Simulation summary

La₂NiSb in Pnma, (010) facet, t_film = 11.2 Å by r2SCAN+rVV10 -> work function 3.19 eV
Br₆Cs₂Np in Fm3̄m by HSE (remark: doubtful) -> computed widest gap in the density of states around E_F 2.920 eV, computed highest occupied to lowest unoccupied eigenvalue gap 2.920 eV
Ru7CoAl8 in Cmmm, neutral Co-on-Ru antisite (site 1 of 4), 32-atom cell by HISS -> mean density of states in a window of roughly ±0.4 eV centred on E_F 0.420 states/eV per atom
pyrochlore lutetium stannate, Ca atom occupying a Lu lattice site, site fraction 1/8 by GGA-PBEsol (remark: doubtful: the moment doesn't fit the electron count, so bands are partly filled on this k-mesh) -> total magnetization of the cell 0.638 μB, maximum site-projected spin moment 0.035 μB
AlAu₂Pd₃ in C2/m, neutral Al vacancy, 36-atom supercell, referenced to the pure elements by r²SCAN -> energy of formation 3.04 eV
Ag2SbS3 in Imm2, (010) surface, 11.8 Å film by PET-MAD-S 1.6 (machine-learned potential) (remark: doubtful: the cells may differ in a second way, such as a distortion that only some of them made, so their differences needn't come from the stated change) -> surface formation energy 0.25 J/m²
S₃SnTeZr in P3m1, neutral Li interstitial defect, periodic cell with 24 atoms by DFT-LDA -> mean density of states in a window of roughly ±0.4 eV centred on E_F 0.261 states/eV per atom
FH₂K₂Rb in I4/mmm, (110) facet, t_film = 11.2 Å by DFT-LDA -> IP 3.84 eV
F₆SrTe in C2/m, (100) facet, t_film = 4.5 Å by DFT-LDA -> EA 3.24 eV
PdSiZr in Pnma, vanadium atom occupying a Zr lattice site, site fraction 1/8 by r²SCAN -> unit-cell parameter a 6.585 Å, b 3.888 Å, c-axis lattice parameter 7.570 Å, mean distance between the dopant and its 15 nearest neighbours 3.016 Å, atomic volume change ΔΩ/Ω_0 -1.601 %
ordered MgSe₀.₅Te₀.₅ in R3̄m, (112̄0) facet, t_film = 12.1 Å by DFT-LDA -> EA 4.01 eV
C₄Si₃Ta in Amm2, Nb atom occupying a Ta lattice site, site fraction 1/4 by HSE -> mean density of states in a window of roughly ±0.4 eV centred on E_F 0.214 states/eV per atom
FeNb₄Ta₃ in P4/mmm, neutral Fe vacancy, periodic cell with 32 atoms by r²SCAN -> mean density of states in a window of roughly ±0.4 eV centred on E_F 1.145 states/eV per atom, spin polarisation in the vicinity of the Fermi level -2.03 %, maximum site-projected spin moment 2.363 μB
Pb₄Se₂SnTe₃ in Imm2, neutral Se vacancy (site 1 of 2), periodic cell with 30 atoms by DD-RSH-CAM -> computed widest gap in the density of states around E_F 0.412 eV, computed highest occupied to lowest unoccupied eigenvalue gap 0.412 eV
CoIrGeSi3 in Cm by r²SCAN -> mean density of states in a window of roughly ±0.4 eV centred on E_F 0.322 states/eV per atom
LaB3O6 in C2/c by HSE -> computed widest gap in the density of states around E_F 7.373 eV, computed highest occupied to lowest unoccupied eigenvalue gap 7.373 eV